[rVV10] Al1 Cl3 [R-3], ultrathin sheet, 2 layers thick: cleavage energy = 0.3 J/m2
[r2SCAN] In2 Mg3 Ni2 [R-3m], (0001) facet, 13.9 Å slab: surface energy = 0.9 J/m2
[HSE06] CmO2 [Fm-3m]: net magnetic moment μ = 2.0 μB/atom
[r²SCAN+SOC] Bi1 In1 Rh1 [F-43m], (110) facet, 20.5 Å slab: electronic density of states near the Fermi level (within about 0.2 eV) = 0.475 states/eV per atom
[PBEsol] full-Heusler TiMn2Ge [Fm-3m], (110) facet, 8.2 Å slab (remark: doubtful): net magnetic moment μ = 0.7 μB/atom
[r²SCAN+D3(BJ)] Ag1 Br6 Pd1 [C2/m]: cell length a = 6.580 angstrom, unit cell dimension b = 10.73 angstrom, c = 6.702 angstrom, density = 5.052 g/cm^3, average nearest-neighbour interatomic distance = 2.512 angstrom, average bond length from Ag to its 4 closest atoms = 2.613 angstrom
[LDA] Ag1 Ga1 Pd2, (110)-oriented film, approximately 8 Å thick, with Cd on the outermost Ag sites: electronic density of states near the Fermi level (within about 0.2 eV) = 0.380 states/eV per atom
[HSE12] Au4 Mg1 Ti1 [P4/mmm]: calculated VBM–CBM gap = 0.0 eV
[PBEsol] Al2 Sr1 Te4 [I422], neutral aluminum vacancy defect, pure-element reservoirs, 28-atom supercell: formation enthalpy = 3.0 eV
[r2SCAN] Ga3 Mn1 Y2 [P6_3/mmc], copper atom occupying a manganese lattice site, 25% Cu-doped: cell length a = 5.564 angstrom, c = 8.587 angstrom, mean distance between the dopant and its 6 nearest neighbours = 2.658 angstrom, per-atom volume change ΔV/V0 = -1.119 %
[DD-r²SCANH] At1 Cl5 La2 [Pm], neutral astatine vacancy defect, 32 atoms per supercell: calculated largest gap near EF = 3.037 eV, calculated HOMO-LUMO energy gap ΔEHL = 1.999 eV, total spin moment ms of the cell = 1 Bohr magnetons, largest local spin magnetic moment μ_spin = 0.163 Bohr magnetons
[r2SCAN] In1 La1 Zn1 [P6_3mc], tin atom occupying an indium lattice site, site fraction 1/8: substitution energy = -0.2 eV
[HSE06] La1 Mn1 O6 Sb1 [P312], (11-20) facet, 5.1 Å slab: ionization energy = 7.7 eV
[LDA] ordered HfTe1.5Se2.5 [Pm] (remark: doubtful: it includes the strain energy of another functional's geometry): mixing energy relative to HfTe4 and HfSe4 in the P4/mcc structure = 0.113 meV/atom
[WC] CsCrVCl6 [P312], neutral Cl vacancy, 27-atom cell: total spin moment ms of the cell = 19 Bohr magnetons, largest local spin magnetic moment μ_spin = 3.708 Bohr magnetons
[r2SCAN] Cu1 Pd2 Pt1 [Cmcm], (001) facet, 3.8 Å slab: average nearest-neighbour interatomic distance = 2.571 angstrom, slab thickness between the outermost nuclei = 1.968 angstrom, minimum distance between any two atoms = 2.540 angstrom